First-principles data

When Rh(100) + 3.5 S/nm² (adsorbed on the bare surface) (1.15 nm² cell) is calculated with r2SCAN+rVV10 (remark: its electronic state is in doubt), the total number of ruptured back bonds in the cell is 0.